hexagonal VCaB₄ in #191
functional: GGA-PBEsol
remark: without LO-TO splitting
maximum zone-center phonon frequency (no LO-TO splitting): 834 cm^-1